delafossite AgScO2 (space group R-3m), neutral O vacancy, O-rich / r2SCAN meta-GGA / ΔE$_f$: 4.76 eV